| formula | symmetry | method | result |
|---|---|---|---|
| PbLuInS$_4$ | Pnma, orthorhombic | DFT-r2SCAN | density 6.45 g/cm³; energy above competing phases 3 meV/atom; cohesive energy 4.35 eV/atom |
| LiAuSn | P63/mmc | DFT-r2SCAN | energy of formation -0.43 eV/atom |